Calculations on the gas-phase abstraction SnCl2 + H → SnCl + HCl with PW6B95-D3(BJ)//ωB97X-D3(BJ) (remark: the same calculation in ωB97M-V missed its lab check on activation energies) yield a Δ‡H at 298 K (doublet PES, referenced to separated reactants) of -16.5 kJ mol⁻¹.

Calculations on a H–vacancy defect pair (H_i–V_N) in AlN (charge +1, spin 1/2, about C1 symmetry, nucleus: N with 4 Al at 1.86 to 1.89 Å, 1.86 Å from the atom with the most spin, mean of 2 alike) with PBEsol on HSE06 geometries (remark: this charge is never the stable one) yield an isotropic hyperfine parameter A_iso of ¹⁴N of 16.3 MHz, a ¹⁴N anisotropic hyperfine constant b (A∥ = a + 2b) of 2.21 MHz and a Voronoi atomic spin population ρ of 0.050 electrons.

Calculations on a freestanding (010)-oriented monoclinic ZrO2 (P21/c) thin film with a thickness of 8 cation layers (bare) with LDA on r2SCAN+rVV10 geometries (remark: not checked against measurements) yield a surface energy (mean of both faces) of 1.6 J/m^2, an energy above the bulk monoclinic (P21/c) polymorph of 334.1 meV per cation and a magnitude of the vacuum potential step across the slab of 0.00 eV.

With PBEsol on HSE06 geometries, we obtain for a substitutional Nb dopant (Nb_Si) in Si (charge -1, spin 1, about Td symmetry, nucleus: Si with 4 Si at 2.34 to 2.36 Å, 3.89 Å from the atom with the most spin, mean of 12 alike) a Voronoi atomic spin population ρ of 0.017 electrons.

Calculations on In3Pd5 in Pbam, no. 55 (r2SCAN structure, axes c < a < b) with r2SCAN with spin–orbit coupling yield a ballistic conductance per unit area across the (111) plane of 0.482 ×10¹⁵ S/m².

Calculations on the gas-phase abstraction Pt(CH3)2(CO)2 + H → Pt(CH2)(CH3)(CO)2 + H2 with transition-state theory with Eckart tunneling on PW6B95-D3(BJ)//ωB97X-D3(BJ) (remark: not checked against measurements) yield a log10 k_HPL at 100 °C (k in cm³/molecule/s) of -13.5, a log10 k_HPL at 200 °C (k in cm³/molecule/s) of -13.0, a log10 k_HPL at 300 °C (k in cm³/molecule/s) of -12.6 and a log10 k_HPL at 400 °C (k in cm³/molecule/s) of -12.3.

With r2SCAN on HSE06 geometries, we obtain for Y replacing Hf (Y_Hf) in monoclinic HfO2 (charge +1, spin 1, about C1 symmetry, nucleus: Hf with 7 O at 2.04 to 2.22 Å, 2.14 Å from the atom with the most spin) (remark: a lower, rearranged state exists) a Voronoi atomic spin population ρ of -0.015 electrons.

With r²SCAN, we obtain for a Zn atom (bonded to 4 O and 1 H; to 4 O without the defect; 1.71 Å from the defect) at interstitial H (charge -1; as H on metal; nearest metals Zn at 1.6 Å, Zn at 1.7 Å, Zn at 2.9 Å, Zn at 3.1 Å and In at 3.3 Å) in amorphous InGaZnO4 of low density (5.53 g/cm³) (remark: such values missed their lab check; a learned potential made the glass; usually not the lowest form at this charge) a ⁶⁷Zn NMR quadrupolar coupling parameter C_Q of -12.6 MHz and a quadrupole asymmetry parameter η of 0.51.